Dy2SbSe [Pmmn]; r2SCAN; heat of formation: -1.71 eV atom⁻¹
Pd6S [P21/c]; r2SCAN; heat of formation: -0.13 eV atom⁻¹
Nb2OsB2 [P4/mnc]; PBEsol; heat of formation: -0.65 eV atom⁻¹
Lu3Cu3Ga8 [Immm]; r2SCAN; heat of formation: -0.47 eV atom⁻¹